First-principles data

formula; symmetry; case; functional; result; measured
Ca2AgCu2 intermetallic; C2/c; -; r2SCAN+rVV10; density of states within about 0.2 eV of the Fermi level 0.415 states/eV per atom; -
ordered Cs0.75Rb0.25BrF; Amm2; -; HSE06; elastic Debye temperature 135.8 K; -
Cd2SSe; I-42d; -; PBEsol; bulk modulus 57 GPa; -
BaTiO3; C2/c; (001) surface, 8.9 Å film; HSE06; computed band gap 5.17 eV; bulk BaTiO3 (perovskite, P4mm): band gap = 3.3 eV (approximate)
MgHf5Ir6; C2/m; Fe substituting for Ir (next to 6 Hf, 4 Ir and 2 Mg), 1 in 12; PBEsol; density of states within about 0.4 eV of the Fermi level 0.588 states/eV per atom; -
Nb2Pt; I4/mcm; (101) surface, 10.0 Å film; HSE06; density of states within about 0.2 eV of the Fermi level 0.745 states/eV per atom; -
LaPdAg2In4 intermetallic; R-3m; (10-10) face, slab thickness = 5.4 Å; PBEsol; work function 3.87 eV; -
hafnium germanide (Hf3Ge2); P4/mbm; Ca_{Hf} (4-fold site), substitution level 1/18; r2SCAN; "lattice constant a 7.152 Å; lattice constant c 3.719 Å; mean distance from the doped site to its 4 nearest neighbours 2.835 Å; change in volume per atom 1.428 %"; -